| Formula | Symmetry | Case | Functional | Remark | Result | experimental value |
|---|---|---|---|---|---|---|
| Y2In2Se5S | Cm | - | r²SCAN+D3(BJ) | - | ρ_calc 4.926 g/cm³; average nearest-neighbor distance ⟨d_NN⟩ 2.636 Å; unit cell dimension a 20.46 Å; b 4.115 Å; length of lattice vector c 7.123 Å; conventional unit-cell parameter β 110.3 degrees | - |
| Nb₈Ir | I4/mmm | - | r2SCAN | - | ρ_calc 9.875 g/cm³; average nearest-neighbor distance ⟨d_NN⟩ 2.808 Å; unit cell dimension a 9.755 Å; length of lattice vector c 3.306 Å; average nearest-neighbor distance at the 8-coordinate Nb site 2.836 Å | - |
| Nb6Mn4CoPd | I4/mmm | - | r2SCAN | - | ρ_calc 8.393 g/cm³; average nearest-neighbor distance ⟨d_NN⟩ 2.713 Å; unit cell dimension a 4.264 Å; length of lattice vector c 20.51 Å; average distance from the Nb site to its first coordination shell 2.836 Å | - |
| Cu3AsS4 | P-43m | -1% uniaxial strain along [110] | r2SCAN | - | ρ_calc 4.513 g/cm³; average nearest-neighbor distance ⟨d_NN⟩ 2.269 Å; minimum distance from As to its nearest neighbors 2.290 Å; longest As–neighbour distance in the first coordination sphere 2.299 Å; mean transverse strain ε_trans 0.316 % | unstrained Cu3AsS4 (enargite, Pmn21): density = 4.5 g/cm³ (specific gravity) |
| Cu3In | Pm-3m | - | r2SCAN | - | ρ_calc 9.175 g/cm³; average nearest-neighbor distance ⟨d_NN⟩ 2.694 Å; unit cell dimension a 3.809 Å; average nearest-neighbor distance at the 12-coordinate Cu site 2.694 Å | - |
| In4AsSb3 | R3m | - | r2SCAN | - | ρ_calc 5.570 g/cm³; average nearest-neighbor distance ⟨d_NN⟩ 2.763 Å; unit cell dimension a 4.560 Å; length of lattice vector c 44.67 Å; average nearest-neighbor distance at the 4-coordinate In site 2.793 Å | - |
| SiGe₃S₄Se₄ | P1 | - | r²SCAN+D3(BJ) | - | ρ_calc 3.682 g/cm³; average nearest-neighbor distance ⟨d_NN⟩ 2.237 Å; unit cell dimension a 6.297 Å; b 6.695 Å; length of lattice vector c 7.775 Å; mean separation ⟨d⟩ between silicon and its 4 closest neighbors 2.209 Å | - |
| FrPdS₂ | Cmcm | - | r2SCAN | - | ρ_calc 4.284 g/cm³; average nearest-neighbor distance ⟨d_NN⟩ 2.632 Å; unit cell dimension a 6.298 Å; b 13.99 Å; length of lattice vector c 6.923 Å; average nearest-neighbor distance at the 2-coordinate S site 2.309 Å | - |
| ZrGaInAl | Pmmm | - | r2SCAN | - | ρ_calc 6.637 g/cm³; average nearest-neighbor distance ⟨d_NN⟩ 2.900 Å; unit cell dimension a 4.063 Å; b 4.138 Å; length of lattice vector c 4.505 Å; average nearest-neighbor distance at the 12-coordinate Ga site 2.997 Å | - |
| ordered Ga₀.₄Al₀.₆As | I4̄m2 | - | r2SCAN | - | ρ_calc 4.327 g/cm³; average nearest-neighbor distance ⟨d_NN⟩ 2.456 Å; unit cell dimension a 4.014 Å; length of lattice vector c 28.34 Å; average nearest-neighbor distance at the 4-coordinate As site 2.457 Å | - |
| Au₇Cu | Fm3̄m | - | r2SCAN | - | ρ_calc 17.71 g/cm³; average nearest-neighbor distance ⟨d_NN⟩ 2.881 Å; unit cell dimension a 8.148 Å; average nearest-neighbor distance at the 12-coordinate Au site 2.881 Å | - |
| Ni2SnPb7 | C2 | - | r2SCAN | - | ρ_calc 10.34 g/cm³; average nearest-neighbor distance ⟨d_NN⟩ 2.769 Å; unit cell dimension a 6.482 Å; b 12.90 Å; length of lattice vector c 6.477 Å; conventional unit-cell parameter β 91.45 degrees | - |
| Al₃InPAsSb₂ | Cm | - | r2SCAN | - | ρ_calc 4.255 g/cm³; average nearest-neighbor distance ⟨d_NN⟩ 2.504 Å; unit cell dimension a 8.466 Å; b 8.416 Å; length of lattice vector c 7.312 Å; conventional unit-cell parameter β 125.2 degrees | - |
| HgPbF₆ | R3̄ | - | PBEsol | doubtful | ρ_calc 6.493 g/cm³; unit cell dimension a 5.468 Å; length of lattice vector c 15.46 Å | - |
| CuSnAs₂ | I4̄2d | - | r2SCAN | - | ρ_calc 5.794 g/cm³; average nearest-neighbor distance ⟨d_NN⟩ 2.429 Å; unit cell dimension a 5.741 Å; length of lattice vector c 11.55 Å; average nearest-neighbor distance at the 4-coordinate Cu site 2.358 Å | - |
| Zr₂MgIn | Cmmm | - | r2SCAN | - | ρ_calc 6.083 g/cm³; average nearest-neighbor distance ⟨d_NN⟩ 3.114 Å; unit cell dimension a 6.228 Å; b 8.945 Å; length of lattice vector c 3.152 Å; average nearest-neighbor distance at the 12-coordinate Mg site 3.143 Å | - |
| KTaF6 | Fm-3m | - | r2SCAN | - | ρ_calc 2.943 g/cm³; average nearest-neighbor distance ⟨d_NN⟩ 1.999 Å; unit cell dimension a 9.102 Å; average nearest-neighbor distance at the 6-coordinate K site 2.644 Å | - |
| B₂NSb | I4̄2d | - | r2SCAN | - | ρ_calc 5.916 g/cm³; average nearest-neighbor distance ⟨d_NN⟩ 1.833 Å; unit cell dimension a 4.528 Å; length of lattice vector c 8.617 Å; average nearest-neighbor distance at the 4-coordinate Sb site 2.236 Å | - |
| ScTi₂Nb₃Mo₃Ga₃ | Cmm2 | - | r2SCAN | - | ρ_calc 7.666 g/cm³; average nearest-neighbor distance ⟨d_NN⟩ 2.743 Å; unit cell dimension a 4.674 Å; b 14.02 Å; length of lattice vector c 6.058 Å; mean separation ⟨d⟩ between titanium and its 14 closest neighbors 2.965 Å | - |
| Nb₃Ti₃Ge₂Si | P6̄2m | - | r2SCAN | - | ρ_calc 6.772 g/cm³; average nearest-neighbor distance ⟨d_NN⟩ 2.598 Å; unit cell dimension a 6.839 Å; length of lattice vector c 3.606 Å; average nearest-neighbor distance at the 11-coordinate Nb site 2.894 Å | - |
| Ti₈CO | Fm3̄m | - | r2SCAN | - | ρ_calc 4.662 g/cm³; average nearest-neighbor distance ⟨d_NN⟩ 2.260 Å; unit cell dimension a 8.366 Å; mean separation ⟨d⟩ between oxygen and its 6 closest neighbors 2.084 Å; mean separation ⟨d⟩ between carbon and its 6 closest neighbors 2.099 Å | - |
| K3InNb2O8 | P-3m1 | - | r2SCAN | - | ρ_calc 3.899 g/cm³; average nearest-neighbor distance ⟨d_NN⟩ 2.036 Å; unit cell dimension a 5.973 Å; length of lattice vector c 7.526 Å; average nearest-neighbor distance at the 6-coordinate In site 2.161 Å | - |
| HfTiCN | Pmn2₁ | - | r2SCAN | - | ρ_calc 9.080 g/cm³; average nearest-neighbor distance ⟨d_NN⟩ 2.218 Å; unit cell dimension a 3.136 Å; b 5.423 Å; length of lattice vector c 5.429 Å; average nearest-neighbor distance at the 6-coordinate Ti site 2.256 Å | - |
| ZnAu₂Al | P4/mmm | - | r2SCAN | - | ρ_calc 12.79 g/cm³; average nearest-neighbor distance ⟨d_NN⟩ 2.732 Å; unit cell dimension a 3.224 Å; length of lattice vector c 6.078 Å; average nearest-neighbor distance at the 14-coordinate Zn site 2.930 Å | - |
| Sn₂PtS₄Se₂ | P3m1 | - | r²SCAN+D3(BJ) | - | ρ_calc 5.885 g/cm³; average nearest-neighbor distance ⟨d_NN⟩ 2.543 Å; unit cell dimension a 3.675 Å; length of lattice vector c 17.33 Å; average nearest-neighbor distance at the 6-coordinate Sn site 2.598 Å | - |
| CuZn3Te4 | P-43m | +1% biaxial strain in the (110) plane | r2SCAN | - | ρ_calc 5.747 g/cm³; average nearest-neighbor distance ⟨d_NN⟩ 2.596 Å; minimum distance from Te to its nearest neighbors 2.566 Å; longest Te–neighbour distance in the first coordination sphere 2.647 Å; lattice strain perpendicular to the (110) planes -1.004 % | - |
| Al4Sb3As | Pm-3m | - | r2SCAN | - | ρ_calc 5.114 g/cm³; average nearest-neighbor distance ⟨d_NN⟩ 2.813 Å; unit cell dimension a 5.625 Å; mean separation ⟨d⟩ between arsenic and its 6 closest neighbors 2.813 Å; mean separation ⟨d⟩ between antimony and its 6 closest neighbors 2.813 Å | - |
| AlCu₃ | Pmmm | - | r2SCAN | - | ρ_calc 7.439 g/cm³; average nearest-neighbor distance ⟨d_NN⟩ 2.525 Å; unit cell dimension a 2.760 Å; b 3.310 Å; length of lattice vector c 5.319 Å; average nearest-neighbor distance at the 12-coordinate Al site 2.600 Å | - |
| NbV₂Pd₃ | P4/mmm | - | r2SCAN | - | ρ_calc 9.731 g/cm³; average nearest-neighbor distance ⟨d_NN⟩ 2.699 Å; unit cell dimension a 2.710 Å; length of lattice vector c 11.94 Å; average nearest-neighbor distance at the 12-coordinate Pd site 2.746 Å | - |
| MgWN₂ | P6₃mc | - | r2SCAN | - | ρ_calc 9.059 g/cm³; average nearest-neighbor distance ⟨d_NN⟩ 2.026 Å; unit cell dimension a 2.936 Å; length of lattice vector c 11.60 Å; average distance from the Mg site to its first coordination shell 1.949 Å | - |
| ScCuAu₃Sn | R3m | - | r2SCAN | - | ρ_calc 12.25 g/cm³; average nearest-neighbor distance ⟨d_NN⟩ 2.753 Å; unit cell dimension a 5.566 Å; length of lattice vector c 12.40 Å; mean separation ⟨d⟩ between copper and its 6 closest neighbors 2.618 Å; mean separation ⟨d⟩ between gold and its 6 closest neighbors 2.728 Å | - |
| Ga₃AlP₂N₂ | Pm | - | HSE06 | - | ρ_calc 4.438 g/cm³; average nearest-neighbor distance ⟨d_NN⟩ 2.047 Å; unit cell dimension a 5.719 Å; b 3.511 Å; length of lattice vector c 6.078 Å; conventional unit-cell parameter β 90.45 degrees | - |